DFT results

When cubic ReCaRa2O6 [Fm-3m] is calculated with r2SCAN, the interband ε2 at 0.5 eV is 2.1, the interband ε2 at 0.75 eV is 0.26, the interband ε2 at 1 eV is 0.02, the interband ε2 at 1.25 eV is 0.00, the interband ε2 at 1.5 eV is 0.00 and the interband ε2 at 2 eV is 0.00. When trigonal BaCo2P2O8 [P-3] is calculated with r2SCAN+U, the Co quadrupolar coupling constant CQ (absolute value) is 20.9 MHz, the Co NQR frequency ν_NQR (highest line) is 4.48 MHz, the principal EFG component Vzz at the P site is -0.70 ×10²¹ V/m² and the EFG asymmetry (P) is 0.00.